[SOGGA] BaCaCo2O8 [C2, no. 5]: theoretical VBM–CBM gap = 0.00 eV
[PET-OMat-S (machine-learned potential)] Co4Pt5Ni [P4/mmm, no. 123], at a pressure of 1.5 GPa: V/N = 13.3 Å^3/atom
[TM] Eu2O3 (europium sesquioxide) [P-3m1, no. 164], in the unit cell of Lu2O3: net magnetization = 2.40 μB per atom
[HSE06 hybrid DFT] MnCoPtAu6 [Cm, no. 8] (remark: doubtful: the cells may be in different spin or electronic states, so their differences needn't come from the stated change): net magnetization = 0.80 μB per atom
[GGA-PBEsol] Pb2HgTe2Cl2 [C2/m, no. 12]: theoretical VBM–CBM gap = 1.05 eV
[HSE06 hybrid DFT] LaTi7O12 [Im-3, no. 204], in the unit cell of LaMn7O12: largest on-site spin moment = 1.319 Bohr magnetons
[r²SCAN+rVV10] YGaAl2N4 [C2/m, no. 12]: hole effective mass mh* harmonically averaged over directions = 0.486 mₑ
[r2SCAN meta-GGA] YGeTaO6 [P-31c, no. 163], in the unit cell of YTiTaO6: shear modulus (VRH average) = 76.74 GPa, polycrystalline Young's modulus (Hill) = 197.4 GPa, single-crystal elastic constant C11 = 307.6 GPa, single-crystal elastic constant C12 = 131.9 GPa, single-crystal elastic constant C13 = 94.55 GPa
[PBEsol+DMFT] MoCo5 [Cmmm, no. 65], -1.5% isotropic strain within the (100) plane: theoretical VBM–CBM gap = 0.00 eV
[TM] WCu3 [Immm]: formation energy = 0.45 eV per atom
[r²SCAN+rVV10] Zr6C2O [P42/mnm, no. 136], in the unit cell of Ti6C2O: electronic DOS in a window of about ±0.4 eV centered on the Fermi energy = 0.467 states/eV per atom
[MACE-MPA-0 (machine-learned potential)] CaIn5O8 [F-43m, no. 216] (remark: without LO-TO splitting): maximum zone-center phonon frequency (no LO-TO splitting) = 548 cm-1
[HSE06 hybrid DFT] Ba4Ca2SnGeTe8 [C2/m, no. 12]: theoretical VBM–CBM gap = 2.08 eV
[r2SCAN meta-GGA] FeNi2Co2Pt4 [Cm, no. 8]: net magnetization = 1.13 μB per atom
[vdW-DF] ZnSiO3 (zinc metasilicate) [Cmcm, no. 63]: hole effective mass mh* harmonically averaged over directions = 1.253 mₑ
[r2SCAN meta-GGA] PuFe2 [P63/mmc, no. 194] (remark: doubtful: the cells may be in different spin or electronic states, so their differences needn't come from the stated change): formation energy = 0.88 eV per atom; vs experiment: PuFe2 (ζ): formation enthalpy = -27.3 kJ/mol